Calculations on Ti2V3Mn in #166 with DFT-r2SCAN yield an intraband plasma frequency of 3.48 eV, a √⟨v_F²⟩ of 2.38 ×10⁵ m/s, an electrical resistivity times electron MFP of 10.5 ×10⁻¹⁶ Ω m², a lowest plasma frequency ω_p of 3.18 eV, a highest plasma frequency ω_p in any direction of 3.62 eV and a ρ × λ (best axis) of 9.93 ×10⁻¹⁶ Ω m². With DFT-r2SCAN, we obtain for DyZn3P3 in #194 (remark: 4f levels left out) an energy above hull (E_hull) of 0.0 meV atom⁻¹ and a ρ_calc of 5.56 g/cm^3. With DFT-HSE06, we obtain for LaBiO4 in #14 a computed minimum direct band gap of 2.20 eV, a bandgap calculated with spin–orbit coupling (SOC) of 2.23 eV and a computed E_g^dir (with SOC) of 2.23 eV. Calculations on Cu3Ag in #47 with DFT-r2SCAN yield a volume of 13.0 Å³ per atom. With DFT-r2SCAN, we obtain for MgZrPt2Sb2 in I-42d a shear modulus of 56.9 GPa, a Young's modulus E of 148 GPa, a Poisson's ratio ν of 0.30, a ρ_calc of 9.71 g/cm^3, an incompressibility K of 122 GPa and a universal anisotropic index of 0.12. With DFT-r2SCAN, we obtain for NdZnSn in #194 a wavelength at the reflectance minimum of 540 nm and a reflectivity at the bottom of the spectral dip of 47 %. Calculations on Ca3Y in P4/nmm with DFT-r2SCAN yield an on-site magnetic moment m_Y of 0.22 Bohr magnetons. Calculations on ScNi6Ga6 in #71 with DFT-r2SCAN yield a magnetization of 0.052 T and a spin polarization at E_F of 27 %. With DFT-r2SCAN, we obtain for Fe2Ge in #62 a volume of 12.7 Å³ per atom. Calculations on CsPbScI6 in #149 with r²SCAN+rVV10 yield a hole effective mass in the ab plane of 5.2 m_0 and a m*_h,∥c of 14 m_0. With DFT-r2SCAN, we obtain for Fe2Ni3Rh4 in #12 a computed band-gap energy of 0.00 eV. With DFT-HSE06, we obtain for K3SrCe2S6 in #12 a computed minimum direct band gap of 0.33 eV.